Computed values

PBEsol predicts that SiC: 4H-SiC with 3 C removed, structure a7c128 has a ΔE vs. initial structure of -0.59 eV.